Computed values

WSSe [Pm], isolated sheet, thickness of 2 layers / r2SCAN+D3(BJ) / m_h* (harmonic average over directions) 1.110 m0
Y4CSeS2 [P2/m], I substituting for S (site 2 of 2), 1 in 8 / optPBE-vdW / density of states within about 0.4 eV of the Fermi energy 0.313 states/eV per atom
Co2Ni8Zn(100) slab [C2/m], 18.2 Å thick layer / N12 / total magnetic moment per atom 0.64 Bohr magnetons per atom
YbMnSb2 [P4/nmm], Pb dopant on a Sb site (8-fold site), 1 out of 16 / MS1 (remark: doubtful: it includes the strain energy of another functional's geometry) / substitution energy 0.51 eV
TiRuSi [Pnma], Nb dopant on a Ti site, 1 out of 8 / r2SCAN meta-GGA / density of states within about 0.4 eV of the Fermi energy 0.493 states/eV per atom
WNi3Zn2(101) slab [P4/mmm], 7.7 Å thick layer / HSE06 hybrid DFT (remark: doubtful: it includes the strain energy of another functional's geometry) / E_surf 2.31 J m⁻²
NpS2 [P4/nmm], (001) surface, 14.9 Å film / HISS / calculated electronic band gap 0.00 eV
Ag2HgSiSe3Te(010) slab [Cm], 12.5 Å thick layer / mBEEF / calculated electronic band gap 1.05 eV
tellurium(VI) oxide [P6322], vanadium dopant on a Te site, 1 out of 12 / r2SCAN+D3(BJ)-ATM / substitution energy -2.98 eV
L10 VIr, As dopant on an Ir site, 1 out of 16 / MS-PBEl (remark: doubtful: it includes the strain energy of another functional's geometry) / substitution energy 0.50 eV
alpha-PbO2 [Pbcn], (010) surface, 5.9 Å film / r2SCAN meta-GGA / E_surf 1.05 J m⁻²
MgCdZn2O4 [I-4m2] / MACE-MPA-0 (machine-learned potential) / shear modulus (VRH average) 60.06 GPa / VRH Young's modulus 158.8 GPa / single-crystal elastic constant C11 202.3 GPa / single-crystal elastic constant C12 106.5 GPa / single-crystal elastic constant C13 122.7 GPa / single-crystal elastic constant C33 233.6 GPa